DFT results

Sc2InAlN4 (space group R-3m), R-3m order with 20% unlike pairs / PBEsol / energy measured from that of the R-3m ordering with an unlike-pair fraction of 40%: -13.86 meV atom⁻¹